Computed values

* restructured form of amorphous InGaZnO4 with OH, subsequently with OH swapped for Br at 6.9/nm², recoil ejection of ZnBr from the surface, kick along the outward normal to the group ZnBr as a whole with ligands that it shared with its neighbours, which has 2 Zn-O, 1 Zn-Br, 1 Br-In and 1 Br-Zn bonds to the surface and whose Zn lies 1.66 Å below the highest atom, 1.16 nm² cell at 0 K: r2SCAN (remark: a learned potential made the glass) mean length of its Zn-O bonds to the surface (before the kick) 1.98 Å, length of its Zn-Br bond to the surface (before the kick) 2.53 Å, length of its Br-In bond to the surface (before the kick) 2.98 Å, length of its Br-Zn bond to the surface (before the kick) 2.99 Å, Zn-Br bond length within the group (before the kick) 2.44 Å, total Bader charge of the group (before the kick) 0.63 e